{"compound": "Y3Bi5O12", "space_group": "I-43m", "method": "r2SCAN", "pressure coefficient of the highest-frequency mode [cm-1/GPa]": 4.4, "−∂ln ν/∂ln V for the topmost phonon mode": 0.48, "minimum Grüneisen coefficient of vibrational modes with wavenumbers of at least 50 cm-1": 0.46, "bulk modulus of elasticity [GPa]": 70}
{"compound": "Mn", "space_group": "P4132", "experiment": "Debye temperature 330 K (β-Mn)", "method": "r2SCAN", "maximum phonon frequency [cm^-1]": 304, "average phonon frequency ⟨ω⟩ [cm^-1]": 184, "TD derived from the average phonon frequency [K]": 354, "widest gap in the phonon density of states [cm^-1]": 26, "ZPVE [meV atom⁻¹]": 34.3, "constant-volume specific heat capacity at 298 K [J/g·K]": 0.423}
{"compound": "benitoite (BaTiSi₃O₉)", "method": "r2SCAN", "remark": "signs depend on the cell's orientation", "r22^ion [pm/V]": -1.64}
{"compound": "tetragonal CuAlSnSe₄", "space_group": "I4̄", "method": "r²SCAN+rVV10 and r²SCAN", "main Raman peak position [cm^-1]": 182, "% of total integrated Raman intensity in the dominant peak": 39, "Raman efficiency of the strongest peak [×10⁻⁹ per cm per sr]": 17000, "spectrally integrated Raman efficiency (all bands) [×10⁻⁹ per cm per sr]": 44000, "average electronic dielectric constant": 8.24}